DFT results

BAs (boron arsenide) in No. 216, As-site Ge at the 90° B-core Shockley partial, Burgers vector 1/6⟨112⟩, line along ⟨110⟩, glide plane (111), core structure: glide set, with the double-period reconstruction, one defect per 13.5 Å of line | DFT (r2SCAN) | nearest-neighbour distance of Ge in the bulk, charge state -1 2.07 Å | Löwdin atomic charge on Ge in the bulk (q = -1) 0.41 e
Ta (tantalum) in No. 229, Ta-site Ge at an edge dislocation with b ∥ ⟨100⟩, ⟨100⟩(011) slip system, dislocation line along ⟨011⟩, one defect every 9.3 Å along the dislocation | DFT-PBEsol | nearest-neighbor distance of Ge at the dislocation core 2.64 Å | Löwdin atomic charge of Ge at the dislocation core -0.41 e | core-centre distance of the minimum-energy site 1.3 Å | percentage excess in Voronoi volume at its preferred site in the pristine core -9.6 %
interstitial Ge in amorphous Ta2O5, in the +4 charge state, mean over the most stable site of each cell | DFT (r2SCAN) (remark: this method missed its lab check; a learned potential made the glass) | distance from Ge to its nearest neighbor 1.76 Å